Computed values

1. silver fluoride Ag5F6 [C2/m], (010) face, 14.6 Å thin film: HSE06 (remark: doubtful: it includes the strain energy of another functional's geometry) surface energy 0.5 J/m2